Computed values

With r2SCAN+rVV10, we obtain for chalcopyrite magnesium silicon diphosphide a lattice thermal conductivity in its best direction at 300 K by the Boltzmann equation in r2SCAN of 25.86 W/(m K).

With r²SCAN, we obtain for 3C-SiC (F-43m) a lattice thermal conductivity in its best direction at 300 K by the Boltzmann equation in r2SCAN of 491.53 W/(m K).